1. SrHSeBr (space group P63mc): N12 (remark: without LO-TO splitting) highest zone-center phonon 2387 cm⁻¹